Calculated properties

- cubic ScPdSb(100)/cubic Xe(100) interface, fit 4: r2SCAN+rVV10 work of separation 0.326 J/m², shortest distance across 3.11 Å, interface dipole 1.11 eV
- rhombohedral PtTe(0001)/cubic SiC2N4(100) interface: r2SCAN+rVV10 (remark: this method failed a lab check: work of separation) work of separation 0.426 J/m²
- β-gallia-type Ga2O3(010) with a Ni(111) overlayer: r2SCAN+rVV10 (remark: this method failed a lab check: a work of adhesion's change between two substrates) work of separation 2.13 J/m², work of adhesion (at most twice the metal's surface energy) 2.13 J/m², contact angle 97.9 degrees
- orthorhombic AlGaN2(010) [wurtzite (10-10)]/orthorhombic CaH2(001) interface: r2SCAN+rVV10 work of separation 1.80 J/m², shortest distance across 1.63 Å, interface dipole 1.06 eV
- β-YSF(10-10)/tetragonal BaTe3(001) interface: r2SCAN+rVV10 work of separation 0.399 J/m², shortest distance across 2.60 Å, interface dipole -0.193 eV
- trigonal NiTe2(0001)/hexagonal Pt2B(0001) interface: r2SCAN+rVV10 work of separation 2.10 J/m², shortest distance across 2.59 Å, contact potential -0.741 eV
- orthorhombic Mo2C(101)/trigonal Te(10-10) interface: r2SCAN+rVV10 (remark: this method failed a lab check: work of separation) work of separation 2.88 J/m²
- trigonal MgO2H2(0001)/cubic Ge(111) interface: r2SCAN+rVV10 work of separation 0.220 J/m², shortest distance across 2.47 Å, interface dipole -0.556 eV
- cubic TiC(100)/cubic TiN(100) interface: r2SCAN+rVV10 work of separation 4.03 J/m², shortest distance across 2.10 Å, contact potential 1.72 eV
- perovskite PrScO3(100)/rhombohedral SrCN2(01-12) interface: r2SCAN+rVV10 work of separation 1.21 J/m², shortest distance across 2.42 Å, interface dipole 0.600 eV
- monoclinic AlNbO4(001)/hexagonal MoSe2(0001) interface: r2SCAN+rVV10 work of separation 0.293 J/m², shortest distance across 3.12 Å, interface dipole 0.333 eV
- antiperovskite Sr3BiN(110)/cubic SrF2(110) interface: r2SCAN+rVV10 work of separation 0.706 J/m², shortest distance across 2.41 Å, interface dipole 0.663 eV
- orthorhombic Si2CN4(100)/ε-ZnO2H2(001) interface: r2SCAN+rVV10 work of separation 1.60 J/m², shortest distance across 1.64 Å, interface dipole 0.365 eV
- hexagonal Zr(0001)/tetragonal HfO2(101) interface, fit 3: r2SCAN+rVV10 (remark: this method failed a lab check: work of separation) work of separation 2.17 J/m²
- monoclinic Nb2O5(100)/hexagonal MoSe2(0001) interface: r2SCAN+rVV10 work of separation 0.405 J/m², shortest distance across 3.03 Å, interface dipole 0.288 eV
- apatite Ca5P3O12F(11-20)/monoclinic Ba3P14(011) interface: r2SCAN+rVV10 work of separation 0.444 J/m², shortest distance across 2.65 Å, interface dipole -1.23 eV
- cubic NaBr(100)/cubic SrS(100) interface: r2SCAN+rVV10 work of separation 0.718 J/m², shortest distance across 2.87 Å, interface dipole 0.174 eV
- F-43m AlAs(110) on R3m MoS2(0001): r2SCAN+rVV10 work of separation 0.254 J/m², shortest distance across 3.45 Å, interface dipole -0.114 eV
- bcc Nb(110)/cubic RhSi(110) interface: r2SCAN+rVV10 work of separation 4.08 J/m², shortest distance across 2.46 Å, contact potential -0.453 eV
- β′-NbRu(101)/orthorhombic IrSi(101) interface, fit 2: r2SCAN+rVV10 work of separation 4.20 J/m², shortest distance across 2.44 Å, contact potential -0.727 eV
- Fm-3m Ir(111) on R-3c InBO3(10-11): r2SCAN+rVV10 (remark: this method failed a lab check: work of separation) work of separation 1.34 J/m²
- orthorhombic BaAg2(011)/cubic NdB6(111) interface: r2SCAN+rVV10 work of separation 1.14 J/m², shortest distance across 2.33 Å, contact potential -1.79 eV
- TiSi2(010) [Cmcm]/hexagonal Ta5N6(10-10) interface, fit 2: r2SCAN+rVV10 work of separation 3.78 J/m², shortest distance across 2.10 Å, contact potential -0.284 eV
- fcc Pt(111)/hexagonal Co(0001) interface, fit 3: r2SCAN+rVV10 work of separation 4.58 J/m², shortest distance across 2.42 Å, contact potential 0.759 eV